{"formula": "H interstitial in amorphous In-Mg-O (In:Mg = 5:1)", "case": "independent structural model 2 with 145 atoms", "xc": "HISS", "remark": "a learned potential made the glass; not checked against measurements", "position of the (+1/-1) defect level below the bottom of the conduction band (energetically most favourable site for each charge, hydride centres only at -1) [eV]": -0.88, "(+1/-1) charge transition level below the conduction band minimum, between the most stable site of each charge state [eV]": -0.38}